rev-vdW-DF2 run on OH-terminated α-cristobalite SiO2(101) with 4.9 single Si-OH groups per nm², band of the O-C stretch of CH2 bonded to C and O (the highest in wavenumber of 3 such; one mode per cell) at the reacting site after the step O-H* + Hf(OEt)4 → O-Hf(OEt)3* + EtOH, 1.6 nm² cell (remark: not checked against measurements; the product may have lower forms) finished: IR intensity per cell from the dynamic dipole normal to the surface = 0.1 km/mol
rev-vdW-DF2 run on amorphous InGaZnO4 with 6.9 OH per nm², band of the bend of OH bonded to Si (one mode per cell) at the reacting site after the step O-SiH3* + H2O → O-SiH2(OH)* + H2 (earlier: SiH3(NiPr2) binds at O-H and loses NiPr2 as HNiPr2), 1.2 nm² cell (remark: not checked against measurements; one small patch, and a learned potential made the glass; the product may have lower forms) finished: IR intensity per cell from the dynamic dipole normal to the surface = 3.5 km/mol
DFT-PBEsol run on otherwise H-covered Si(110), band of the Ge-H stretch of GeH bonded to Ge and two Si (one mode per cell) at the reacting site after the step AsH3(g) → AsH2* + H* (at two bonded surface atoms (bare Ge and bare Ge)), 1.3 nm² cell (remark: not checked against measurements; the product may have lower forms; rough, from few k-points) finished: in-plane infrared intensity Ix + Iy per cell = 130 km/mol
DFT-PBEsol run on β-Si3N4(0001) with 6.0 NH2 and 6.0 NH per nm², band of the C-C stretch of CH3 bonded to C (the 3rd highest in wavenumber of 3 such; 2 modes per cell) at the reacting site after the step N-H* + Mo(NtBu)2(NMe2)2 → N-Mo(NtBu)2(NMe2)* + HNMe2, 1.5 nm² cell (remark: not checked against measurements; the product may have lower forms; rough, from few k-points) finished: in-plane infrared intensity Ix + Iy per cell = 32 km/mol